DFT results

Ba2Cu(BO3)2 [C2/m], (31-1) surface, ending in O over B by r²SCAN -> sphere-integrated magnetisation of the outermost copper atoms 0.60 μ_B